Calculated properties

## tetragonal ZrW₂MoN₂ (P4mm, No. 99), boron on the nitrogen site (BN) (next to 1 Mo and 5 W), 6.25% B
r2SCAN+SOC results
density of states within about 0.4 eV of the Fermi energy: 0.557 states/eV per atom

## tetragonal IrNi₆Cu (P4/mmm, No. 123)
BEEF-vdW results
density of states within about 0.4 eV of the Fermi energy: 1.381 states/eV per atom
spin polarization ratio near the Fermi energy: -28.09 %
highest spin moment of any atom: 0.631 μ_B

## tetragonal Ir₃Si (I4/mcm, No. 140), scandium on the iridium site (ScIr) (13-fold site), 1 in 24
HSE06 hybrid DFT results
density of states within about 0.4 eV of the Fermi energy: 0.357 states/eV per atom

## rhombohedral Sc₃HfAl₈ (R3m, No. 160)
vdW-DF-cx results
density of states within about 0.4 eV of the Fermi energy: 0.507 states/eV per atom